At the MACE-MPA-0 (machine-learned potential) level, Y3AlO6 (R3, #146) (pressure: 6 GPa) shows an atomic volume of 12.5 Å3/atom.
At the EAM (force field) level, Ti3MoAl2 (P-3m1) (+0.75% uniaxial strain along [0001]) shows an atomic volume of 17.7 Å3/atom.
According to rVV10, carbon disulfide (P42/mnm, #136) has an atomic volume of 25.8 Å3/atom.
At the HSE06 level, AgI3 (R-3m, #166) (pressure: 3 GPa) shows an atomic volume of 35.5 Å3/atom.